{"formula": "cubic Rb2KCoH6", "sg": "Fm-3m", "case": "(110) surface, 5.9 Å film", "xc": "HSE06", "theoretical band gap [eV]": 2.83}
{"formula": "YScGa2O6", "sg": "P-3", "xc": "DSH", "theoretical band gap [eV]": 5.82}
{"formula": "rhombohedral SrZn3", "sg": "R-3m", "xc": "HSE06", "theoretical band gap [eV]": 0.00}
{"formula": "monoclinic Pb3Se2Te", "sg": "P2/m", "case": "(110) surface, 7.6 Å film", "xc": "r2SCAN", "theoretical band gap [eV]": 0.96}
{"formula": "monoclinic Ta3NbC", "sg": "C2/m", "case": "(110) surface, 12.5 Å film", "xc": "HSE06", "theoretical band gap [eV]": 0.00}
{"formula": "orthorhombic CaV2B6", "sg": "Immm", "xc": "HSE06", "theoretical band gap [eV]": 0.00}
{"formula": "CsReCl6", "case": "(11-20) film, about 14 Å thick (on the ordered crystal's own axes)", "xc": "PBEsol", "theoretical band gap [eV]": 0.00}
{"formula": "cubic NbCr", "sg": "Pm-3m", "case": "(110) surface, 10.8 Å film", "xc": "LDA", "theoretical band gap [eV]": 0.00}
{"formula": "monoclinic CaNb2O6", "sg": "C2/m", "xc": "HSE12s", "theoretical band gap [eV]": 5.61}
{"formula": "hexagonal ZrPo", "sg": "P63/mmc", "xc": "HSE03", "theoretical band gap [eV]": 0.00}
{"formula": "monoclinic CoS2Cl2", "sg": "C2/m", "case": "(001) surface, 13.9 Å film", "xc": "PBEsol", "theoretical band gap [eV]": 0.00}
{"formula": "LaAgOSe", "sg": "P4/nmm", "case": "(100) surface, 6.1 Å film", "xc": "HISS", "theoretical band gap [eV]": 1.67}